Simulation summary

We ran PBEsol+D3(BJ) on trigonal MgCdZn2S4 (P3m1) (remark: doubtful: it includes the strain energy of another functional's geometry) and found that its formation energy is -0.93 eV per atom.

We ran PET-MAD-S 1.6 (machine-learned potential) on tetragonal ordered ZnS0.5Se0.5 (P4/nmm) and found that its volume is 17.5 Å³ per atom.